Calculated properties

diamond cubic Si [Fd-3m], C on Si's site next to interstitial C, charge -1, spin 1/2, about C2v symmetry, nucleus: Si with 1 C at 1.89 Å and 3 Si at 2.35 to 2.42 Å, 1.89 Å from the atom with the most spin, mean of 2 alike; r²SCAN on HSE06 geometries; Voronoi atomic spin population ρ: 0.003 electrons
monoclinic HfO2, substitutional yttrium impurity at the hafnium site, charge 0, spin 1/2, about C1 symmetry, nucleus: Hf with 7 O at 2.04 to 2.22 Å, 2.14 Å from the atom with the most spin, mean of 2 alike; DD-PBE0 on HSE06 geometries (remark: a lower, rearranged state exists); Voronoi atomic spin population ρ: -0.014 electrons
beta-Si3N4, complex of the nitrogen vacancy and a substitutional carbon impurity at the silicon site, charge -2, spin 1/2, on the N site with 3 Si at a mean 1.74 Å, about C1 symmetry, nucleus: Si with 3 N at 1.80 to 2.03 Å and 1 C at 1.97 Å, 1.97 Å from the atom with the most spin; HSE06 hybrid DFT; Voronoi atomic spin population ρ: 0.019 electrons; l = 0 projected spin population in the atom's PAW sphere: 0.003 electrons; N_p↑ − N_p↓ in the atom's PAW sphere: -0.005 electrons; d contribution to the site's PAW-sphere spin magnetisation: 0.005 electrons
4H-SiC, substitutional manganese impurity at the silicon site, 4H polytype, charge 0, spin 3/2, on the hexagonal site of Si, about C3v symmetry, nucleus: Si with 4 C at 1.85 to 1.89 Å, 3.09 Å from the atom with the most spin, mean of 3 alike; r²SCAN on HSE06 geometries (remark: may be spin-contaminated); Voronoi atomic spin population ρ: 0.014 electrons
InGaZnO4 [P2/m, No. 10], complex of interstitial fluorine and interstitial fluorine, Ga and Zn ordered in rows, charge -1, spin 1/2, about Cs symmetry, nucleus: In with 6 O at 2.14 to 2.24 Å, 3.12 Å from the atom with the most spin; PBEsol on HSE06 geometries (remark: this charge is never the stable one); Voronoi atomic spin population ρ: -0.002 electrons
low quartz (SiO2), substitutional copper impurity at the silicon site, charge 0, spin 3/2, about C2 symmetry, nucleus: Si with 4 O at 1.61 Å, 5.84 Å from the atom with the most spin, mean of 2 alike; PBEsol on HSE06 geometries; Voronoi atomic spin population ρ: 0.001 electrons